- ZrIr3B4 [P63/m]: r2SCAN density 13.43 g/cm³, energy above competing phases 4 meV/atom, cohesive energy 7.02 eV/atom, states at Fermi level 0.32 per eV per atom
- Hf26Nb2Mo4C19N13 [P4/mmm]: r2SCAN density 12.32 g/cm³, energy above competing phases 28 meV/atom, cohesive energy 7.68 eV/atom, states at Fermi level 0.22 per eV per atom
- Al19HLi9Ni8 [Cm, #8], non-spin-polarized: r2SCAN density 3.76 g/cm³, cohesive energy 3.70 eV/atom, states at Fermi level 0.152 per eV per atom
- Na2CdTe2 [Ibam]: r2SCAN+rVV10 density 4.48 g/cm³, energy above competing phases 27 meV/atom, cohesive energy 2.58 eV/atom
- Fe5Si2Te2 [P42/m]: r2SCAN density 6.50 g/cm³, energy above competing phases 295 meV/atom, cohesive energy 4.04 eV/atom, states at Fermi level 0.37 per eV per atom
- CsIn4Sb5 [Pm, #6]: r2SCAN+rVV10 density 5.29 g/cm³, energy above competing phases 39 meV/atom, cohesive energy 2.80 eV/atom, states at Fermi level 0.08 per eV per atom
- N8Sc7Th [P4/mmm, #123]: r2SCAN density 5.55 g/cm³, cohesive energy 6.56 eV/atom, states at Fermi level 0.122 per eV per atom
- MgO10V4 [P-1, #2]: r2SCAN+U density 3.54 g/cm³, energy above competing phases 20 meV/atom
- Rh2AuZn2 [Pmma]: r2SCAN density 12.41 g/cm³, energy above competing phases 53 meV/atom, cohesive energy 3.73 eV/atom, states at Fermi level 0.45 per eV per atom
- I4LiTl [I-4, #82]: r2SCAN+rVV10 density 4.99 g/cm³, energy above competing phases 49 meV/atom, cohesive energy 2.29 eV/atom
- CoOs2Re [Cmcm, #63]: r2SCAN density 19.72 g/cm³, energy above competing phases 74 meV/atom, cohesive energy 7.12 eV/atom, states at Fermi level 0.56 per eV per atom
- Li8O6Ta [P-1, #2]: r2SCAN density 4.27 g/cm³, energy above competing phases 91 meV/atom, cohesive energy 4.69 eV/atom